Calculated properties

With r2SCAN, we obtain for a CaLa/a-Al2O3 gate stack (remark: a learned potential made the glass) a work function of the separated electrode of 2.73 eV.